monoclinic SnH4 in C2/c, no. 15 was studied in HSE, where its calculated least direct gap equals 6.23 eV, its calculated band gap with spin-orbit coupling equals 5.82 eV and its calculated least direct gap with spin-orbit coupling equals 6.22 eV. VO(SeO3)·H2O in P-1 was studied in r2SCAN+U+rVV10, where its elastic constant (C11) equals 72.6 GPa, its elastic constant (C12) equals 25.7 GPa, its elastic constant (C13) equals 18.3 GPa, its elastic constant (C22) equals 141 GPa, its elastic constant (C23) equals 18.7 GPa and its elastic constant (C33) equals 161 GPa.